| Crystal | Space group | Case | Functional | Remark | Result | lab value |
|---|---|---|---|---|---|---|
| cubic MgHfRuPt intermetallic | F-43m | - | PBEsol | doubtful | Drude plasma energy (mean over directions) 2.446 eV | - |
| monoclinic indium gallium aluminum arsenide (InGa₃Al₂As₆) | Cm | - | r2SCAN | - | formation energy -0.49 eV/atom | - |
| monoclinic H₄SnP₂F₂ | C2/m | under biaxial strain of -1% in the (001) plane | HSE06+D3(BJ) | - | calculated smallest direct gap 2.454 eV; energy relative to the unstrained cell 0.601 meV/atom; mean in-plane stress, positive in tension -0.700 GPa | - |
| cubic AuSnBi intermetallic | F-43m | - | rSCAN | - | mean Fermi velocity 7.384 10⁵ m/s | - |
| cubic HfMoCo₄ intermetallic | F-43m | - | PBEsol+SOC | - | density of states within about 0.2 eV of the Fermi level 1.643 states/eV per atom | - |
| tetragonal calcium aluminum telluride (CaAl₂Te₄) | I422 | - | SCAN | - | hole mass (harmonic mean over directions) 0.508 m_e | - |
| monoclinic vanadium gallium oxide (V₃GaO₈) | Cm | -1.2% strain applied along the [010] axis | r2SCAN+D3(BJ) | - | volume 11.1 Å³/atom | - |
| monoclinic PbHg₂TeSSe | P2₁ | same cell size and shape as CdHg₂TeSSe | HSE12 | - | calculated band gap 1.72 eV | - |
| hexagonal lanthanum tantalum silicide (LaTaSi₃) | P6₃/mmc | - | TPSS | - | density of states within about 0.2 eV of the Fermi level 0.443 states/eV per atom | - |
| tetragonal cesium rubidium thallium chloride (Cs₂RbTlCl₄) | I4/mmm | uniaxial ε_[001] = +2%, ε⊥ = 0 | r2SCAN0 | - | calculated band gap 5.97 eV | - |
| orthorhombic Rh₂CdHg₃ intermetallic | Cmmm | -3% strain applied along the [010] axis | PET-OMat-S (machine-learned potential) | - | energy relative to the unstrained cell 3.334 meV/atom; uniaxial stress, positive in tension -1.863 GPa | - |
| orthorhombic Zn₃Al intermetallic | Cmmm | - | PET-MAD-S 1.6 (machine-learned potential) | without LO-TO splitting | highest zone-center phonon 270 cm-1 | - |
| tetragonal zirconium(IV) chloride (ZrCl₄) | I-42m | - | r2SCAN+D3(BJ) | without LO-TO splitting | highest zone-center phonon 406 cm-1 | - |
| triclinic gold gallium selenide (AuGaSe₂) | P1 | same cell size and shape as AuGaTe₂ | rVV10 | - | mean distance to the nearest neighbour 2.450 Å; mean distance from the Se site to its 4 nearest neighbours 2.854 Å | - |
| trigonal Mg₅ZnS₂Te₄ | P3m1 | under biaxial strain of +2.4% in the (0001) plane | PBEsol | - | lowest optical phonon at the zone centre (negative if imaginary) 23.68 cm⁻¹ | - |
| scheelite-type BaWO4 | I41/a | at 6 GPa | r2SCAN | - | lattice constant a 5.531 Å; lattice constant c 12.19 Å; density 6.858 g/cm³; mean distance to the nearest neighbour 1.924 Å; shortest distance from W to its first shell of neighbours 1.778 Å; longest distance from W to its first shell of neighbours 1.778 Å | BaWO4 (tetragonal, I41/a) at ambient pressure: a = 5.614, c = 12.715 Å, density 6.35 g/cm³ |
| hexagonal zinc(II) oxide (ZnO) | P6₃mc | - | PBEsol | doubtful | mean electronic relative permittivity 5.585; long-wavelength refractive index (mean over directions) 2.363 | ZnO (wurtzite, P63mc): electronic permittivity 3.7 (298 K); ZnO (zincite, P63mc): refractive index 2 |
| trigonal CoAuCu intermetallic | P3m1 | - | r2SCAN | - | lattice constant a 2.711 Å; lattice constant c 6.495 Å; density 12.83 g/cm³; mean distance to the nearest neighbour 2.578 Å; shortest distance from Cu to its first shell of neighbours 2.512 Å; longest distance from Cu to its first shell of neighbours 2.752 Å | - |
| cubic Ba₂LaAsO₆ | Fm-3m | - | GW (G₀W₀@HSE06) | - | calculated smallest direct gap 6.225 eV | - |
| WC-type ruthenium monoboride | - | under biaxial strain of +1.2% in the (11-20) plane | r2SCAN | - | density of states within about 0.2 eV of the Fermi level 0.263 states/eV per atom; mean Fermi velocity 6.913 10⁵ m/s; energy relative to the unstrained cell 6.398 meV/atom; mean in-plane stress, positive in tension 8.325 GPa | - |
| beta-tin | I4₁/amd | -3.6% strain applied along the [100] axis | HSE06 | - | density of states within about 0.2 eV of the Fermi level 0.401 states/eV per atom; mean Fermi velocity 14.55 10⁵ m/s; uniaxial stress, positive in tension -1.558 GPa | - |
| V2Ni | P-3m1 | - | HSE06 | without LO-TO splitting | highest zone-center phonon 305 cm-1 | - |
| monoclinic BaSr₅Se₂Te₄ | C2/m | - | HSE06 | doubtful: it includes the strain energy of another functional's geometry | energy of mixing from Sr3SeTe2 and Ba3SeTe2 in the Immm structure 6.038 meV/atom | - |
| FePt2Cd | P4/mmm | - | SOGGA | without LO-TO splitting | highest zone-center phonon 267 cm-1 | - |
| trigonal niobium subcarbide (Nb₂C) | P-31m | same cell size and shape as W₂C | HSE06 | - | calculated band gap 0.00 eV | unstrained NbC0.5 (alloy, orthorhombic): band gap 0 eV (a metal, no gap) |
| orthorhombic vanadium molybdenum oxide (V₂MoO₈) | Cmm2 | under biaxial strain of -1% in the (001) plane | CHGNet 0.3.0 (machine-learned potential) | - | energy relative to the unstrained cell 2.150 meV/atom; mean in-plane stress, positive in tension -2.438 GPa | - |
| tetragonal LiHg₂BSe₄ | I-4 | under biaxial strain of -3% in the (001) plane | r2SCAN | - | lowest optical phonon at the zone centre (negative if imaginary) 27.29 cm⁻¹ | - |
| rhombohedral SiGe₈C | R3m | - | PET-OMAD-S (machine-learned potential) | without LO-TO splitting | highest zone-center phonon 612 cm-1 | - |
| Hf2RuN3 | Immm | - | rev-vdW-DF2 | - | calculated band gap 0.00 eV | - |
| cubic NiCuIn intermetallic | F-43m | - | HSE06 | - | calculated band gap 0.00 eV | - |
| monoclinic In₆P₃SbAs₂ | Cm | - | r2SCAN | - | volume 28.1 Å³/atom | - |
| orthorhombic strontium cadmium oxide (Sr₂CdO₃) | Immm | - | HSE06 | - | calculated band gap 3.22 eV | - |